{"compound": "ThCu2Si2", "space_group": "I4/mmm, #139", "method": "PET-OMat-S (machine-learned potential)", "volume [Å³/atom]": 16.7}
{"compound": "PtPd3Ge4", "space_group": "Pm, #6", "system": "ε_biax = -2% in the (001) plane", "method": "DFT (PBE)", "volume [Å³/atom]": 16.6}
{"compound": "Tl2MnCoBr6", "space_group": "P-3m1", "system": "+0.75% biaxial strain in the (0001) plane", "method": "DFT (PBE)", "net magnetic moment [μB/atom]": 0.79}
{"compound": "ordered Cd0.5Zn0.5S0.75Se0.25", "space_group": "P3m1, #156", "method": "PBE+D3(BJ)", "mean electron effective mass [m_e]": 0.11}